Computed values

## reaction AlCl₃(g) + SiHCl₃(g) → Al(SiCl₃)Cl₂(g) + HCl(g)
PBE0-D3(BJ)//ωB97X-D3(BJ) results
remark: not checked against measurements
molar reaction enthalpy ΔrH at T = 298 K: 133.0 kJ/mol

## aluminum nitride (AlN) (P6₃mc, #186), (01-12) surface plane, wurtzite structure, 18.3 Å slab, relaxed in the 1×1 cell, a corrugated cut whose sides interlock by 0.61 Å, with N outermost on both sides, on one of the slab's two faces, for the outermost N atom
r2SCAN meta-GGA results
remark: may depend on the slab's thickness
d_min(N–Al), lower of 2 distinct values: 1.767 Å
nearest-neighbor N–Al distance (larger of 2 distinct values): 1.86 Å
atomic magnetic moment (the lower of its 2 distinct values): 0.02 μB
atomic magnetic moment (the higher of its 2 distinct values): 0.57 μB

## stepped silicon (001)-(2×1) surface, rebonded SB edge structure, all other surface sites capped by Cl, reaction Cl* + H* → HCl(g) (recombinative desorption) at two neighbouring rebonded atoms at a step's foot (Si-Cl and Si-H), A = 4.73 nm² per surface cell
r2SCAN+rVV10 results
remark: this method missed its lab check on barriers; the saddle may be that of another motion
energy barrier: 2.97 eV
reverse barrier from the adsorbed products: 0.05 eV
overall reaction barrier, maximum energy rise from any state to a subsequent state, including product desorption: 3.15 eV

## rutile-structured TiO₂, (111) film strained 50% of the way to the lattice of SnO2, space group Cc, the ideal rutile cell's axes a ≤ b, single domain at 0 K and fixed strain
DFT (PBEsol) results
remark: the same calculation in r2SCAN+rVV10 missed its lab check; the cell is polar, so this may be a frozen ferroelectric's response; r2SCAN+rVV10 missed a lab check of how strain shifts anatase's soft mode; undoped rutile TiO2 comes out much too soft
field-induced polarization perpendicular to the film at 1 MV/cm, for the softer field polarity: 28.34 μC/cm2
energy-storage density W at 1 MV/cm normal to the film in the softer sense: 9.78 J/cm³

## 5-layer stack of BN in Ab Bc Cb Ba Ac stacking, site order: bottom to top, uppercase = anion
r2SCAN+rVV10 results
lattice constant a (taken from the isolated layer and kept fixed): 2.498 Å

## gaseous RuFCl2, name: dichlorofluororuthenium
B2GP-PLYP-D3(BJ)//ωB97X-D3(BJ) results
remark: not checked against measurements; an electronic state is unsure; a ground state's spin is unsure
adiabatic ionization energy: 9.63 eV

## surface reaction SiH₃CH₂CHCH₂(a) → CH₂CHCH₂(a) + SiH₃(a) over Ni-terminated Ni₂Si(100) (δ phase, axes b < a < c)
optB88-vdW//rev-vdW-DF2 results
remark: the same calculation in rev-vdW-DF2 missed its lab check; the barrier may be too low, as DFT didn't follow the whole path; it probably has a faster way to split
activation barrier relative to the adsorbed reactant: 1.29 eV
transition-state energy referenced to the vapour-phase reactant: -1.32 eV

## ZrRhGa (P-62m), r2SCAN structure
r2SCAN meta-GGA results
ballistic conductance per unit area across the (0001) plane: 0.564 ×10¹⁵ S/m²
ballistic conductance per unit area across the (10-10) plane: 0.309 ×10¹⁵ S/m²
ballistic conductance per unit area across the (11-20) plane: 0.311 ×10¹⁵ S/m²
ballistic conductance per unit area across the (10-11) plane: 0.527 ×10¹⁵ S/m²

## MoOI* → MoI* + O* on Mo(110)
RPBE//rev-vdW-DF2 results
activation barrier relative to the adsorbed reactant: 0.35 eV

## monoclinic Hf₀.₅Zr₀.₅O₂, space group P21/c, doped with gallium (12.5% of cation sites) and containing 3.12% compensating oxygen vacancies, coherent with the (111) plane of the polar phase at -2% biaxial strain, in its own most stable orientation, one SQS supercell (Hf₁₄Zr₁₄Ga₄O₆₂)
r2SCAN meta-GGA results
remark: not checked against measurements
εr^S (static, mean): 20.2
low-frequency clamped dielectric constant normal to the film, long axis at about 55° and twofold axis at about 55° to the normal, normal within its acute angle: 20.4
orientationally averaged ε∞: 4.58
ε_min^S (static, smallest principal value): 15.9
ε2^S (static, ε1^S ≤ ε2^S ≤ ε3^S, principal values): 20.2
largest eigenvalue of the static dielectric tensor at fixed strain: 24.7

## H interstitial in amorphous In-Ga-Zn-O (In:Ga:Zn = 2:1:1), structure 2, 171 atoms per cell
HSE06 (relaxed in HSE06) results
remark: a learned potential made the glass; the activation energy is too high, to judge by measurements
long-range Em from the lowest-energy site in the +1 charge state: 1.21 eV

## e + WO(NH₂) → O + W(NH₂)+ + 2e (dissociative ionization, gas phase)
ωB97M-V//ωB97X-D3(BJ) results
remark: not checked against measurements
Eth (thermochemical, 0 K): 14.16 eV

## gaseous MoCl(CO)3, name: tricarbonylchloromolybdenum
ωB97X-D3(BJ) results
interatomic distance d(Mo-Cl): 2.299 Å
minimum Mo–C distance between central atom and ligand: 1.929 Å
longest center-to-ligand Mo–C distance: 1.986 Å
θ_min(C–Mo–C): 81 deg
∠(C–Mo–C)_max: 90 deg
smallest ∠(C–Mo–Cl): 111 deg

## gas-phase oxidative addition Ru(chd)(CO)2 + HI → RuH(chd)I(CO)2, chd: 1,3-cyclohexadiene
ωB97M-V//ωB97X-D3(BJ) results
remark: this method missed its lab check on transition metals' reaction enthalpies; a species has a lower, rearranged form; the path may end in a higher isomer of the product
molar reaction enthalpy ΔrH at T = 298 K: -148.7 kJ/mol
Gibbs free energy change for the reaction at 100 °C and 1 bar: -87.6 kJ/mol
Gibbs free energy change for the reaction at 200 °C and 1 bar: -70.9 kJ/mol
Gibbs free energy change for the reaction at 300 °C and 1 bar: -54.3 kJ/mol
Gibbs free energy change for the reaction at 400 °C and 1 bar: -37.7 kJ/mol

## Lu,Ta-codoped polar orthorhombic HfO₂ (Pca2₁) with 3.12% Lu and 3.12% Ta on the cation sites, 0 GPa, one Hf₃₀LuTaO₆₄ quasirandom supercell, spatially uniform +P to −P switching, tetragonal pathway
r2SCAN meta-GGA results
remark: not checked against measurements
polarization switching barrier: 86.0 meV per formula unit
end-point energy difference of the switching path (final minus initial) at fixed dopant arrangement: -1.1 meV per formula unit
Psp (half the switching charge along c): 51.9 μC/cm2

## CH₃ on an a-Al₂O₃ surface with an OH density of 7.2 nm⁻², molecular adsorption, coverage 0.90 nm⁻²
r2SCAN+rVV10 results
remark: one small patch, and a learned potential made the glass; the surface is metastable, as it has a lower form
E_def(surface): 0.06 eV
molecular deformation energy on adsorption: 0.01 eV
interaction energy between the distorted adsorbate and distorted surface: -0.42 eV
dispersion component of the adsorption energy from the nonlocal correlation functional: -0.12 eV
ZPE change on adsorption: 0.07 eV
maximum adsorbate vibrational wavenumber (harmonic approximation): 3277 cm⁻¹

## WOCl_ads → WO_ads + Cl_ads on silicon-terminated tetragonal WSi₂(112)
RPBE//rev-vdW-DF2 results
activation barrier relative to the adsorbed reactant: 0.54 eV

## Zr-doped InGaZnO₄ (R3m, 11.1% of Zn sites substituted, 1.4×10²¹ cm⁻³), ordered uncharged dopants in a crystal with separate gallium and zinc layers, r2SCAN-optimized lattice of the undoped material, spin-orbit effects ignored
TASK on r2SCAN geometries results
remark: not checked against measurements
carrier group velocity at the Fermi surface divided by that of the pristine host band, corrected for the array's zone folding: 1.01
unfolded spectral weight at the Fermi level: 96 %
zirconium admixture in the band at the Fermi energy: 1.0 %
site-projected band weight at the Fermi surface (replaced atom, before doping): 1.1 %

## gaseous Si(SiMe3)F2, name: difluoro(trimethylsilyl)silicon
ωB97X-D3(BJ) results
Hirshfeld atomic charge of central Si: 0.29 e
Hirshfeld charge on the trimethylsilyl ligand: 0.13 e
partial charge per F atom (Hirshfeld): -0.21 e
Hirshfeld spin population on the central Si atom: 0.69
Hirshfeld spin population on the trimethylsilyl ligand: 0.20
integrated spin density on each F atom (Hirshfeld partitioning): 0.06

## wurtzite Al₀.₇₅Sc₀.₂₅N doped with 12.5% La on the cation sites, relaxed lattice parameters and positions (zero stress), one Al₃₀Sc₁₂La₆N₄₈ SQS, no configurational averaging
DFT (PBEsol) results
stiffened longitudinal acoustic velocity along c: 7.67 km s⁻¹

## gas-phase dissociative electron attachment e⁻ + Ga(NEtMe)3 → Ga(NEtMe)2⁻ + NEtMe
r2SCAN-D4//ωB97X-D3(BJ) results
remark: not checked against measurements
Eth (thermochemical, 0 K): 1.22 eV

## a-In–Ga–Zn–O with cation ratio In:Ga:Zn = 3:1:1, Ga atom (with a share of the trapped electrons; neighbours O at 1.92, 1.93 and 1.99 Å; nearest metal In at 2.96 Å; 1.58 Å from the defect) at an O vacancy (charge 0; the missing O was bonded to 2 In and 1 Ga; nearest metals Ga at 1.6 Å, In at 1.9 Å, In at 2.6 Å, In at 3.5 Å and In at 3.7 Å)
LAK on r2SCAN geometries results
remark: such values missed their lab check; a learned potential made the glass; it may ionize in a larger cell
nuclear quadrupole coupling constant C_Q of ⁷¹Ga: 14.6 MHz
EFG asymmetry parameter η: 0.77

## wurtzite Al₀.₆₇Sc₀.₃₃N doped with 16.7% B on the cation sites, (0001) thin film under +1% biaxial strain, one quasirandom Al₂₄Sc₁₆B₈N₄₈ supercell
r2SCAN+rVV10 results
effective CN of N: 2.7
mean bond length around N: 1.765 Å

## amorphous SiO₂ with 4.1 OH/nm², reaction [C4H9O3P]H* + MoF6 → [C4H9O3P]MoF5* + HF at a full inhibitor layer of butylphosphonic acid (bound by BuPO3H2 + OH* → PC4H10O3* + H2O; 3.4 per nm²), less one molecule per cell,, A = 1.45 nm² per cell
optB88-vdW//r2SCAN+rVV10 results
remark: not checked against measurements; one patch of a glass that a learned potential made; the separated products may be too high; the slab has a lower form
reaction energy including product desorption, relative to the separated reactants: 0.10 eV